Q: What does r2SCAN molecular dynamics give for the recoil ejection of OH from the surface of α-cristobalite SiO2(101) with 4.9 single silanols per nm² (COM kick to OH along the outward normal, E_recoil = 7.357 eV, 1 O-Si bond to slab, group's O at depth 0.18 Å from topmost atom, A_cell = 1.63 nm², T = 0 K, one run)?
A: The force pulling the OH back (at 6.15 fs) is 4.60 eV/Å, the force pulling the OH back (at 13.55 fs) is 3.81 eV/Å, the force pulling the OH back (at 22.46 fs) is 2.30 eV/Å, the force pulling the OH back (at 35.96 fs) is 0.98 eV/Å, the force pulling the OH back (at 50.96 fs) is 0.52 eV/Å and the force pulling the OH back (at 70.46 fs) is 0.24 eV/Å.

Q: What does r2SCAN molecular dynamics give for the recoil ejection of OH from the surface of hydroxylated monoclinic HfO2(001), with 7.6 bridging OH per nm² (recoil: 7.952 eV to whole OH, direction: outward normal, O-Hf bonds to surface: 2, depth of group's O below highest atom: 0.51 Å, cell: 1.06 nm², temperature: 0 K, one trajectory)?
A: The force pulling the OH back (at 56.94 fs) is 0.48 eV/Å.